First-principles data

1. amorphous Al2O3 surface with an OH density of 7.2 nm⁻², MoCl5 adsorbed on a full inhibitor layer of (dimethylamino)trimethylsilane (bound by SiMe3(NMe2) + H* → SiC3H9* + C2H7N; 2.7 per nm²), surface cell area 1.11 nm²: r2SCAN+rVV10 (remark: one patch of a glass that a learned potential made; the slab has a lower form) nearest-neighbour distance from the molecule's Cl to surface H 2.34 Å, vertical position of the precursor's Mo atom relative to the topmost non-hydrogen atom of the unperturbed layer, positive above 0.6 Å, Q_Bader(adsorbate) -0.03 e
2. amorphous Si3N4, surface groups: 4.3 NH2/nm² + 4.3 NH/nm², MoCl5 adsorbed on a full inhibitor layer of dichlorodimethylsilane (bound by SiMe2Cl2 + H* → SiC2H6Cl* + HCl; 2.6 per nm²), less one molecule per cell,, surface cell area 1.16 nm²: r2SCAN+rVV10 (remark: one patch of a glass that a learned potential made; the slab has a lower form) nearest-neighbour distance from the molecule's Cl to surface H 2.30 Å, nearest-neighbour distance from the molecule's Mo to surface N 2.37 Å, vertical position of the precursor's Mo atom relative to the topmost non-hydrogen atom of the unperturbed layer, positive above 0.2 Å, Q_Bader(adsorbate) -0.23 e
3. SiOCH, modeled as methylated amorphous SiO2 with 2.8 Si-CH3 and 1.4 OH per nm², dichlorobis(cyclopentadienyl)hafnium adsorbed, surface cell area 1.45 nm²: r2SCAN+rVV10 (remark: one patch of a glass that a learned potential made; the slab may have a lower form) nearest-neighbour distance from the molecule's Cl to surface H 2.12 Å, Q_Bader(adsorbate) 0.04 e